Simulation summary

1. monoclinic Na2Cu2ZrS4 [C2/m]: r2SCAN meta-GGA net moment 0.00 μB/atom
2. tetragonal RuGaAl [I4mm]: r2SCAN+rVV10 density 8.01 g/cm³, energy above competing phases 30 meV/atom, cohesive energy 5.07 eV/atom, states at Fermi level 0.05 per eV per atom
3. monoclinic NaPS2 [C2/c]: HSE06+D3 energy of formation -0.75 eV/atom
4. orthorhombic NaLi2Cu3Te3 [Imm2]: the Wannier-Mott model (on r2SCAN's masses and permittivity) radius of the exciton by the Wannier-Mott model 62.8 Å, binding energy of the exciton by the Wannier-Mott model 0.012 eV
5. TaNbS4 [P-3m1]: r2SCAN meta-GGA net moment 0.00 μB/atom
6. Ga7As5Se2I2 [Imm2]: r2SCAN+rVV10, averaged at 300 K mean hole mass 0.84 mₑ
7. KNi2Po2 [I4/mmm]: r2SCAN meta-GGA energy of formation -0.23 eV/atom
8. cubic LuYRh2 [Fm-3m]: r2SCAN meta-GGA logarithmic mean energy of the phonons that couple in r2SCAN 10.6 meV, product of λ and the phonons' mean square energy 16 meV²
9. monoclinic NaOH·H2O [Pc]: rev-vdW-DF2 depth of the polar well 9.3 meV per atom, barrier to reversing the polarisation 9.3 meV per atom
10. γ-P3N5 [Imm2]: a calculation of effective masses (r2SCAN on HSE06's structure, without spin-orbit coupling) hole mass in the lightest direction 0.43 mₑ, hole mass in the heaviest direction 3.98 mₑ, holes' distance to the next band at their edge 1.87 eV, electrons' least distance to the next band, among the states near their edge 1.00 eV, holes' least distance to the next band, among the states near their edge 1.55 eV
11. hexagonal BiPO4 [P3121]: r2SCAN meta-GGA electronic permittivity 3.41, lowest optical vibration at Γ 68 cm⁻¹, highest vibration at Γ, with the longitudinal shift 1136 cm⁻¹
12. La3Th [P4/mmm]: r2SCAN+rVV10 density 7.80 g/cm³, energy above competing phases 19 meV/atom, cohesive energy 4.74 eV/atom, states at Fermi level 1.43 per eV per atom
13. D022-TiGa3: r2SCAN+rVV10 spin polarisation of the current, negative for the minority spin 0.0 %, root-mean-square Fermi velocity 6.53 10⁵ m/s, lowest plasma frequency of any direction 4.52 eV, resistivity times mean free path 14.2 10⁻¹⁶ Ω m², resistivity times mean free path, along the best axis 13.9 10⁻¹⁶ Ω m², resistivity times mean free path, along the worst axis 15.0 10⁻¹⁶ Ω m²
14. rhombohedral Sr5Ag6Te2 [R-3m]: DFT (PBE) volume 30.7 Å³/atom
15. NbBeB [P-6m2]: r2SCAN meta-GGA energy of formation -0.71 eV/atom
16. zircon-type ScAsO4 [I41/amd]: r2SCAN+rVV10 energy of formation -2.53 eV/atom